crystal  symmetry  method  result
CaCdAl8O14  No. 5  r2SCAN  static dielectric constant κ 9
Cu2CdSiS2Te2  C2  MACE-MPA-0 (machine-learned potential)  incompressibility 52 GPa